First-principles data

With PET-OMat-S (machine-learned potential), we obtain for tetragonal NpSi$_{3}$ in P4/mmm ((001) plane strained biaxially by +1.6%) a strain energy per atom of 4.546 meV atom⁻¹ and an average in-plane stress (σ$_{xx}$ + σ$_{yy}$)/2 (tensile > 0) of 2.788 GPa. Calculations on orthorhombic W$_{2}$Ru$_{5}$Ni in Amm2 (+2% biaxial strain parallel to (001), zero out-of-plane strain) with r2SCAN meta-GGA (remark: doubtful) yield a strain energy per atom of 24.76 meV atom⁻¹. Calculations on AgCo4Ni3 in P3m1 (-0.75% biaxial strain in the (0001) plane) with EAM (force field) yield a strain energy per atom of 1.259 meV atom⁻¹ and an average in-plane stress (σ$_{xx}$ + σ$_{yy}$)/2 (tensile > 0) of -2.296 GPa. Calculations on monoclinic scandium oxyiodide (ScOI) in C2/m (-3% biaxial strain parallel to (100), zero out-of-plane strain) with PET-MAD-S 1.6+D3(BJ) (machine-learned potential) yield a strain energy per atom of 21.82 meV atom⁻¹ and an average in-plane stress (σ$_{xx}$ + σ$_{yy}$)/2 (tensile > 0) of -5.662 GPa.